Calculated properties

Task: estimate the r2SCAN+rVV10 result for α-MgCl₂ (space group R-3m).
Answer: ⟨V_Bader⟩(Mg) 5.4 Å³ and ⟨V_Bader⟩(Cl) 30.4 Å³

Task: estimate the r²SCAN result for tetragonal Mg₂FePt₉ (space group P4/mmm).
Answer: ⟨V_Bader⟩(Mg) 4.9 Å³, ⟨V_Bader⟩(Fe) 9.4 Å³ and ⟨V_Bader⟩(Pt) 17.8 Å³

Task: estimate the r²SCAN result for monoclinic TaVGe₄ (space group C2/m).
Answer: ⟨V_Bader⟩(Ta) 14.7 Å³, ⟨V_Bader⟩(V) 10.8 Å³ and ⟨V_Bader⟩(Ge) 16.6 Å³

Q: What does r²SCAN give for rhombohedral LaPt₂In (space group R-3m)?
A: The ⟨V_Bader⟩(La) is 21.1 Å³, the ⟨V_Bader⟩(Pt) is 25.2 Å³ and the ⟨V_Bader⟩(In) is 18.2 Å³.